Calculated properties

Within r2SCAN+rVV10 on r2SCAN geometries, one impact of a neutral 50 eV Ne atom on clean Si(100) surface with the p(2×2) buckled-dimer reconstruction (incident along the normal, aimed at a point 0.1 Å from the highest Si atom, on a line that passes 0.10 Å from Si at the top and 1.82 Å from Si 1.4 Å below the top, slab at 0 K, at the moment of the greatest force on the projectile) (remark: not checked against measurements; the pseudopotentials make the closest collision's repulsion too low; one trajectory, not a mean) is found to have a potential energy relative to the slab at rest and the projectile at infinity of 27.67 eV.